DFT results

compound & case & theory & remark & ²⁷Al isotropic hyperfine coupling constant [MHz] & b(²⁷Al) = (A$_∥$ − A$_{iso}$)/2 [MHz] \\
\hline
wurtzite aluminium nitride & $\mathrm{Ru_{Al}}$ defect, charge -1, spin 1, about C3v symmetry, nucleus: Al with 4 N at 1.82 to 1.90 Å, 3.15 Å from the atom with the most spin, mean of 6 alike & HSE & the ground state is unsure; the isotropic part lacks core polarization & 5.71 & -0.60 \\
corundum (aluminium oxide) & $\mathrm{C_{O}}$-$\mathrm{Ge_{Al}}$ pair, charge +1, spin 1, about C1 symmetry, nucleus: Al with 5 O at 1.79 to 1.99 Å and 1 C at 2.19 Å, 2.19 Å from the atom with the most spin & PBEsol on HSE06 geometries & the isotropic part lacks core polarization & 23.8 & 5.40 \\